Computed values

Si3≡Si• dangling bond near the SiO$_{2}$/Si(001) interface, 0.7 Å into the Si from interface 2, total charge 0, reaction: Si-H + H2O → Si-OH + H2
functional: r2SCAN+rVV10
remark: one path at one site in one model; not checked against measurements
energy of the initial state relative to the neutral passivated site alone and H2O in the gas: -0.44 eV
energy of the transition state relative to the neutral passivated site alone and H2O in the gas: 1.21 eV
energy of the final state relative to the neutral passivated site alone and H2O in the gas: -0.62 eV